DFT results

Compound  Method  Nearest-neighbor Si-Si distance [Å]
Σ = 17 [001](530) symmetrical tilt boundary in diamond cubic silicon  r2SCAN meta-GGA  2.30